Simulation summary

crystal & theory & remark & adsorption Gibbs free energy ΔG_ads(T, p) at T = 200 °C and p = 10 Pa, harmonic approximation [eV] & adsorption Gibbs free energy ΔG_ads(T, p) at T = 300 °C and p = 10 Pa, harmonic approximation [eV] & adsorption Gibbs free energy ΔG_ads(T, p) at T = 400 °C and p = 10 Pa, harmonic approximation [eV] \\
\hline
atomic I adsorbed on Al-terminated NiAl(100) & optB88-vdW//rev-vdW-DF2 & the same calculation in rev-vdW-DF2 missed its lab check on binding energies & -2.36 & -2.16 & -1.96 \\